According to r2SCAN, an O atom (bonded to 1 In and 3 Zn; 3.43 Å from the defect) at an O vacancy (charge +2; the missing O was bonded to 2 Ga and 1 Zn; nearest metals Zn at 2.2 Å, Ga at 2.3 Å, Ga at 2.3 Å, Ga at 3.0 Å and Ga at 3.2 Å) in In-Ga-Zn oxide (amorphous, 1:2:1 metal atomic ratio) (remark: not checked against measurements; a learned potential made the glass; without the cell's charged background, about 0.2 eV higher per unit of positive charge; with the core hole its sign may differ) has an initial-state O 1s core-level shift (CLS) from the mean O binding energy in the defect-free film of 0.19 eV and an initial-state O 1s core-level binding energy shift relative to the same atom in the defect-free structure of 0.30 eV.